crystal  case  theory  remark  log10 of the equilibrium fractional coverage by the intact molecule, ignoring reactions (250 °C)
amorphous HfO$_{2}$ with 6.7 × 10¹⁴ F atoms/cm²  butanethiol adsorbed, surface cell area 1.19 nm², p = 10 Pa  transition-state theory on ωB97M-V//r²SCAN+rVV10  not checked against measurements; includes a rearrangement of the surface; one patch of a glass that a learned potential made; the slab has a lower form  -1.5
bare Ru(0001)  tetrakis(dimethylamido)hafnium adsorbed on a full inhibitor layer of ethanethiol (bound by EtSH → C2H5S* + ½ H2; 6.3 per nm²), 1.57 nm² cell, gas at 10 Pa  transition-state theory on rev-vdW-DF2//r²SCAN+rVV10  not checked against measurements; with estimated vibrations  -11.3
SiO$_{2}$(101) (α-cristobalite, 4.9 single SiOH/nm²)  bis(ethylcyclopentadienyl)ruthenium adsorbed on a full inhibitor layer of (dimethylamino)trimethylsilane (bound by SiMe3(NMe2) + H* → SiC3H9* + C2H7N; 2.5 per nm²), surface cell area 1.63 nm², p = 10 Pa  transition-state theory on HSE06-D3(BJ)//r²SCAN+rVV10  not checked against measurements; with estimated vibrations  -8.6
hydrogen-terminated silicon (110) surface with one H atom on each topmost Si  Si2H6 adsorbed, surface cell area 1.25 nm², p = 10 Pa  transition-state theory on optB88-vdW//r²SCAN+rVV10  not checked against measurements  -8.1